compound	case	theory	remark	NQCC C_Q for ¹⁷O [MHz]
low-density a-InGaZnO<sub>4</sub> model with ρ = 4.75 g·cm⁻³	O atom (bonded to 2 In and 1 Ga; 3.35 Å from the defect) at an O vacancy (charge 0; the missing O was bonded to 3 In; nearest metals In at 1.9 Å, In at 2.1 Å, In at 2.4 Å, Ga at 3.3 Å and Ga at 3.6 Å)	LAK on r2SCAN geometries	such values missed their lab check; a learned potential made the glass	4.89